Crystal & Space group & System & Theory & Remark & Result \\
\hline
AlN & - & silicon–vacancy defect pair (SiAl–VAl), lowest formation energy configuration for each q & DD-r2SCAN & not checked against measurements & lowest eigenvalue of the elastic dipole tensor in charge state -1, with the Fermi level at the VBM (positive for lattice expansion) -5.9 eV; intermediate principal component of the defect elastic dipole in charge state -1, Fermi energy at the valence-band maximum, positive for a defect that expands the host 3.7 eV; largest principal elastic dipole component, q = -1, Fermi level referenced to and set at the VBM (positive sign for lattice dilation) 7.8 eV \\
gaseous P(OMe)2 & - & name: dimethoxophosphorus & r2SCAN-D4//ωB97X-D3(BJ) & not checked against measurements & vertical IP 7.67 eV; ionization energy (adiabatic) 6.56 eV; vertical first electron affinity 0.20 eV; adiabatic electron affinity (EA_a) 0.47 eV; vertical detachment energy (VDE) of the anion 0.67 eV \\
gaseous SnHI⁻ & - & doublet, anion of: hydridoiodotin & ωB97X-D3(BJ) & - & distance between Sn and H 1.788 Å; distance between Sn and I 2.833 Å; angle H-Sn-I 92 deg \\
bixbyite In2O3 & Ia-3 & interstitial Mg, charge +2, no free-carrier scattering, 1e20 defects/cm³ & r2SCAN + T-matrix and Boltzmann transport & this method missed its lab check on dopants that give free carriers; the defect's scattering is probably a little low & reduction in lattice thermal conductivity at 300 K 14 %; additional thermal resistivity at 300 K 12 m K/kW \\
3C-SiC & F-43m & interstitial Au, charge +1, no free-carrier scattering, 1e20 defects/cm³ & PBEsol (partly with r2SCAN force constants) + T-matrix and Boltzmann transport & the same calculation in r2SCAN missed its lab check on dopants that give free carriers; the defect's scattering is probably a little low; from a small supercell, whose images affect the defect strongly & lattice thermal conductivity at 300 K with defect scattering from force-constant changes only (defect mass neglected) 241 W m⁻¹ K⁻¹ \\
B-substituted wurtzite AlN (8.33% of all cation sites) with substitution limited to every second c-plane cation layer & - & σ = 0, Al44B4N48 supercell, monodomain & r2SCAN meta-GGA & not checked against measurements & elastic constant C11 419 GPa; elastic constant C12 142 GPa; elastic constant C13 110 GPa; elastic constant C33 398 GPa; elastic constant C44 128 GPa \\
In_Ga point defect in suspended monolayer GaS & - & - & HSE06 hybrid DFT & not checked against measurements & neutral formation energy referenced to solid In and solid Ga 0.38 eV \\
orthorhombic PtTiSi & Pnma & relaxed using the r2SCAN functional, b the shortest axis and c the longest & HSE06 hybrid DFT & - & ballistic-limit conductance per cross-sectional area, current crossing the (001) plane 0.0557 ×10¹⁵ S/m²; ballistic-limit conductance per cross-sectional area, current crossing the (100) plane 0.0428 ×10¹⁵ S/m²; ballistic-limit conductance per cross-sectional area, current crossing the (010) plane 0.0643 ×10¹⁵ S/m²; ballistic-limit conductance per cross-sectional area, current crossing the (110) plane 0.0598 ×10¹⁵ S/m²; ballistic-limit conductance per cross-sectional area, current crossing the (101) plane 0.0467 ×10¹⁵ S/m²; ballistic-limit conductance per cross-sectional area, current crossing the (011) plane 0.0628 ×10¹⁵ S/m² \\
two-atom system of uncharged Ba and Os in free space & - & zero of energy at infinitely separated atoms, lowest electronic state obtained & scalar-relativistic CCSD(T) & not checked against measurements & E_int at R = 1.1 Å 207.8 eV \\
orthorhombic CoZrP & Pnma & relaxed using the r2SCAN functional, b the shortest axis and c the longest & HSE06 hybrid DFT & its Fermi surface is small, so slight doping could change this greatly & ballistic-limit conductance per cross-sectional area, current crossing the (001) plane 0.0423 ×10¹⁵ S/m²; ballistic-limit conductance per cross-sectional area, current crossing the (100) plane 0.0371 ×10¹⁵ S/m²; ballistic-limit conductance per cross-sectional area, current crossing the (010) plane 0.0617 ×10¹⁵ S/m²; ballistic-limit conductance per cross-sectional area, current crossing the (110) plane 0.0574 ×10¹⁵ S/m²; ballistic-limit conductance per cross-sectional area, current crossing the (101) plane 0.0420 ×10¹⁵ S/m²; ballistic-limit conductance per cross-sectional area, current crossing the (011) plane 0.0584 ×10¹⁵ S/m² \\
intermediate in the aqueous cleavage of the Si-Si bond of SiH2-Si on an edge of a ten-atom cage cut from silicon and capped with H, as on a (100) face (a cluster model of silicon) by F⁻ & - & 3 further explicit waters, etchant at 1 mol/L, direct path with no adduct; at this point: with the bond broken and a new group on the center & B3LYP-D4/C-PCM & - & Si-Si bond distance (bond to the leaving group) 3.471 Å; Si–F bond distance (new bond) 1.673 Å; angle subtended at the central atom by the added group and the leaving group 163 deg \\
single ruthenium adatom on an unsupported perfect monolayer of h-BN & - & - & rev-vdW-DF2 on r2SCAN+rVV10 geometries & not checked against measurements; the top is a crossing of two electronic states & barrier to cross the sheet from its landing position 4.95 eV \\